Computed values

isolated slab with 6 metal-atom layers built from bulk P21/c Hf₀.₅Zr₀.₅O₂ in the (1̄11) orientation, Hf and Zr in alternate planes, bare, doped with 1 Ta for Hf and 1 N for O per 44 Å² cell, dopants in the outermost cation layer / one-shot HSE06 on r²SCAN+rVV10 orbitals and geometries (remark: the same calculation in r2SCAN+rVV10 missed its lab check) / Ta segregation energy relative to the central layer of the film, negative for favorable segregation -0.447 eV per Ta